* ilmenite TiFeO3 (space group R-3), +2% uniaxial strain along [0001]: HSEsol largest spin moment on one atom 3.668 μB [lab value: unstrained TiFeO3 (ilmenite, R-3): ordered moment 4 μB (for Fe)]
* CaZrCo5Ni5 (space group Cmm2): DFT (LDA) volume 12.3 Å³/atom
* PdZnO2 (space group #53), (010)-plane biaxial strain: -1%: DFT (PBE) calculated smallest direct gap 1.175 eV
* W3Ta2CN4 (space group #187): DFT (PBEsol) formation energy -0.56 eV/atom